* AlZr6C4 (Cmcm), helium interstitial (He_i): r2SCAN change in total magnetic moment of the cell on adding one He atom -1.08 Bohr magnetons
* In2PbO5 (Cmcm): HSE06 calculated Eg^dir 1.73 eV, calculated Eg^SOC 1.56 eV
* ZnSnP2 (Cm): HSE06 calculated Eg^dir 1.12 eV; vs experimental value: ZnSnP2 (I-42d): band gap = 1.45 eV (298 K)
* SnCuI3 (R-3): HSE06+D3 net spin moment 0.00 μ_B/atom